DFT results

rhombohedral In2Ga3As2Sb3 in R3m, #160, +1.6% biaxial strain in the (0001) plane / r²SCAN / lattice constant a: 4.400 Å / lattice constant c: 52.80 Å / density: 5.367 g/cm³ / mean distance to the nearest neighbour: 2.624 Å / shortest distance from In to its first shell of neighbours: 2.655 Å / longest distance from In to its first shell of neighbours: 2.825 Å
hexagonal GaAlS2 in P-6m2, #187 / HSE06+D3 / volume: 22.0 Å³ per atom